Calculated properties

formula	functional	interface energy [J/m²]
Cd₂SeTe (001)/NiGe interface	DFT (r2SCAN)	1.20
Nb on ZnSe(001)	DFT (r2SCAN)	0.315
BP (001)/Al interface	DFT (r2SCAN)	1.32
ZnSe (110)/CaSi interface	DFT (r2SCAN)	-1.74
WSi2 on InP(110)	DFT (r2SCAN)	1.64
GaP (001)/Zr interface	DFT (r2SCAN)	-1.84
AlGaSb₂ (110)/Sb interface	DFT (r2SCAN)	0.496
InP (001)/PtSi interface	DFT (r2SCAN)	0.736
Si (111)/Lu₅Si₃ interface	DFT (r2SCAN)	0.755
Ge (001)/PtGe interface	DFT (r2SCAN)	0.799
Si (001)/Ni₂Si interface, with interfacial Te	DFT (r2SCAN)	1.28
Ga₂AsSb (110)/Ag interface	DFT (r2SCAN)	0.717